When Rb2FeO4 [Pnma] is calculated with r2SCAN+U, the theoretical smallest valence-to-conduction band separation at the same k-point is 2.26 eV.